6-cation-layer free-standing (001) slab of C2/m θ-Al2O3, 2×1 slab with H2O adsorbed on both sides, 5 per 34 Å² on each, indexed to a 11.8 × 2.9 × 5.6 Å cell by r2SCAN+rVV10 (remark: not checked against measurements; some molecules are loosely bound and turn easily; sensitive to the arrangement of H) → ionization potential change ΔI compared with the bare slab (bulk valence band top to vacuum level, both faces averaged) -3.70 eV
a-Ga2O3, Ga atom (neighbours O at 1.85, 1.85, 1.87 and 1.88 Å; nearest metal Ga at 2.85 Å; 2.23 Å from the defect) at an O vacancy (charge +2; the missing O was bonded to 3 Ga; nearest metals Ga at 2.2 Å, Ga at 2.5 Å, Ga at 2.5 Å, Ga at 3.0 Å and Ga at 3.6 Å) by HSE06 ΔSCF on r2SCAN geometries (remark: not checked against measurements; a learned potential made the glass; without the cell's charged background, about 0.2 eV higher per unit of positive charge) → Ga 2p core-level shift (CLS) from the mean Ga binding energy in the pristine film 0.71 eV
3C-silicon carbide (F-43m), W at the Si position, 3C polytype, charge 0, spin 1, about Td symmetry, nucleus: C with 3 Si at 1.87 Å and 1 W at 2.03 Å, 2.03 Å from the atom with the most spin, mean of 4 alike by r2SCAN on HSE06 geometries (remark: in a test radical the isotropic part was over 25% off the all-electron value) → A_iso(¹³C) -9.99 MHz, b(¹³C) (where A∥ = a + 2b) -0.09 MHz
cassiterite (tin dioxide), pair made of Zn at the Sn position and Ta at the Sn position, charge 0, spin 1/2, about Cs symmetry, nucleus: Sn with 6 O at 2.05 to 2.08 Å, 4.8 Å from the atom with the most spin, mean of 2 alike by HSE → Voronoi atomic spin population ρ 0.000 electrons
interstitial-type H defect near the boundary of non-crystalline La2O3 on non-crystalline SiO2, amorphous La2O3 layer, 4.0 Å away from interface 1, bonded to 1 oxygen when the charge is +2 and to 2 lanthanum when it is -1 by r²SCAN (remark: one site in one model; shallow levels aren't counted; its depth differs with its charge) → lowest-formation-energy charge state with the Fermi level at the valence band edge of amorphous La2O3 2 e, stable defect charge for the Fermi level at the bottom of the conduction band of amorphous La2O3 -1 e
vapor-phase ligand metathesis of GaF3 with SiCl(CH3)3 giving GaClF2 and SiF(CH3)3 by ωB97X-D3(BJ) → molar activation entropy from infinitely separated reactants along the singlet reaction path at 1 bar and 298 K -165.6 J/(mol K), ZPE(TS) − ΣZPE(isolated reactants) for the singlet path 4.0 kJ mol⁻¹
amorphous In-Zn oxide (In:Zn = 5:1), In atom (bonded to 6 O at 2.12 to 2.26 Å), defect-free, quenched sample 7 by r²SCAN (remark: such values missed their lab check, which had only other elements; a learned potential made the glass) → QCC C_Q for In-115 -125 MHz, quadrupolar asymmetry parameter ηQ 0.88
hydroxylated monoclinic HfO2(-111) surface (2.3 terminal OH/nm², 2.3 bridging OH/nm²), C atom (in C2H6Al; bonded to 3 H and Al, and to Hf of the surface) of the adsorbed product of the step O-H* + AlMe3 → O-AlMe2* + CH4, θ = 0.76 nm⁻² by r2SCAN ΔSCF on r2SCAN+rVV10 geometries (remark: not checked against measurements; the product may have lower forms) → ΔEB(C 1s) relative to gaseous Me3Al (reference C bound to 3 H and Al) -0.79 eV, C 1s core-electron binding-energy shift excluding final-state relaxation, relative to C coordinated by 3 H and Al in gas-phase AlMe₃ 0.51 eV, C 1s CLS final-state contribution (ref. C bonded to 3 H and Al, gaseous TMA) -1.30 eV
wurtzite GaN with In on 8.33% of the cation sites, (0001) film at 0% biaxial strain, one quasi-random Ga44In4N48 cell, lowest unconstrained path found for polarization reversal in 48 formula units by GGA-PBEsol (remark: not checked against measurements) → ferroelectric switching barrier 112.1 meV per formula unit
Cu substituting for Si at the coincidence interface of Si-terminated CoSi2(111) with bcc Ta(110), one solute atom per 1.22 nm², matched at 5:8 surface cells, rotated by 24.7°, Ta strained by 0.5% and -1.5% by RPBE (remark: not checked against measurements; an idealized interface, with no sites tried inside the Ta) → segregation energy at the most stable site, relative to a substitutional site in bulk CoSi2 (negative = favorable segregation) -0.70 eV
TS2 of ClO⁻-mediated oxidation of the Si-Si bond in the SiF3-SiH3 cluster (silicon model) in aqueous solution, 3 further explicit waters, etchant at 1 mol/L, multistep oxidation; at this point: 2 Si-O bonds form, Si-Si breaks, O-Cl breaks and 2 H transfers by B3LYP-D4/C-PCM → Si–Si distance to the leaving group 2.402 Å, magnitude of the imaginary frequency ν‡ 492 1/cm, r(Si–O, forming) 2.052 Å, entering group–reaction centre–leaving group angle 80 deg
Mg diffusing along the (10-12)[1-210] STGB of hcp Ru by RPBE (remark: the same calculation in r2SCAN missed its lab check) → Arrhenius activation energy for diffusion along [1-210], including any point-defect formation term 3.52 eV, Arrhenius activation energy for diffusion along [10-1-1], including any point-defect formation term 3.96 eV